| Compound | Space group | Method | Remark | E_surf [J m⁻²] |
|---|---|---|---|---|
| La2CuGe6(110) surface | Amm2, No. 38 | r2SCAN meta-GGA | - | 0.8 |
| Hf2Mn3Ni(11-23) surface | R-3m, No. 166 | r2SCAN meta-GGA | - | 2.1 |
| Gd3YO6(111) surface | Ia-3, No. 206 | r2SCAN meta-GGA | - | 1.0 |
| MnTaNbO6(101) surface | P2_12_12, No. 18 | r2SCAN meta-GGA | perhaps lowered by a distortion | 1.1 |